Q: What does ωB97M-V/SMD//B3LYP-D4 give for the fifth intermediate in the aqueous cleavage of the Ta-O bond of TaO(OH)2-OTaO(OH)2 (a cluster model of Ta2O5) by two HF (3 further explicit waters, etchant at 1 mol/L, its parts already together, a path on which the metal first binds the new group; at this point: with the bond whole and a new group other than water on the metal)?
A: The Ta–O(leaving group) Wiberg bond index is 0.12, the charge of the central Ta in Knizia's intrinsic atomic orbital scheme is 1.99 e and the IAO partial charge of the leaving oxygen atom is -0.70 e.

Q: What does ωB97M-V/SMD//B3LYP-D4 give for the first transition state in the aqueous cleavage of the Ta-O bond of TaO(OH)2-OTaO(OH)2 (a cluster model of Ta2O5) by H2O2 (keeping its O-O bond) (3 further explicit waters, etchant at 1 mol/L, a path on which the metal first binds the new group; at this point: Ta-O forms)?
A: The Ta–O(leaving group) Wiberg bond index is 0.94, the charge of the central Ta in Knizia's intrinsic atomic orbital scheme is 2.03 e, the IAO partial charge of the leaving oxygen atom is -0.80 e and the Ta-O WBO (bond being formed) is 0.05.